Calculations on Si3Ge:Pb (P-4m2, [Pb] = 7.5×10²⁰ cm⁻³, 2.08% of Si sites) (ordered alloy, periodic array of neutral dopants, site beside 2 Si and 2 Ge, at the undoped r2SCAN lattice, site symmetry mm2, no spin-orbit coupling) with LAK on r2SCAN geometries (remark: not checked against measurements; another form is close in energy, and other methods may prefer it) yield a band velocity relative to the undoped band's (corrected for the array's band folding, conduction band, at the level that one electron per dopant would reach) of 0.99, a spectral weight kept by the unfolded band (conduction band, at the level that one electron per dopant would reach) of 97 %, a share of the band on Pb (conduction band, at the level that one electron per dopant would reach) of 2.5 % and a share of the band on the replaced atom before doping (conduction band, at the level that one electron per dopant would reach) of 1.5 %.

With HSE06 on r2SCAN+rVV10 geometries, we obtain for 2H-MoTe2 (P63/mmc) with Sb on 2.08% of the Te sites (5.4×10²⁰ cm⁻³) (bulk layered crystal, periodic array of neutral dopants, at the undoped r2SCAN+rVV10 lattice, no spin-orbit coupling) (remark: not checked against measurements; the mass is rough, as the band is strongly mixed) a band velocity relative to the undoped band's (corrected for the array's band folding, at the Fermi surface) of 1.15.